Computed values

According to HSE06+D3, MoSe7F48 (R-3) has a calculated E_g of 6.34 eV.
According to hybrid DFT (HSE06), Li2CdSnS4 (Pmn21) has a calculated E_g of 3.06 eV. In the lab, it shows a band gap of 3.26 eV (orthorhombic).
At the r2SCAN+rVV10 level, Cs2SnS3 (C2/m) shows a calculated E_g of 2.83 eV.
According to rev-vdW-DF2, YPS4 (P-1) has a calculated E_g of 1.89 eV.
At the DFT (r2SCAN) level, Y2AsO (R-3m) shows a calculated E_g of 0.00 eV.
According to hybrid DFT (HSE06), olivine-type Ca2SiS4 has a calculated E_g of 4.25 eV.
According to DD-r2SCANH with spin-orbit coupling, In2TeS2 (I41md) has a calculated E_g of 2.92 eV.
According to hybrid DFT (HSE06), K2ZnO2 (Ibam) has a calculated E_g of 3.82 eV.
At the hybrid DFT (HSE06) level, SrCa3Mg4Si8O24 (P2) shows a calculated E_g of 6.96 eV.
According to DFT (r2SCAN), GdAgSe2 (R-3m) has a calculated E_g of 1.93 eV.
According to hybrid DFT (HSE06), Pb2Y2O7 (Fd-3m) has a calculated E_g of 2.32 eV.
At the r2SCAN+U level, Zn2Co3O8 (P63mc) shows a calculated E_g of 1.34 eV.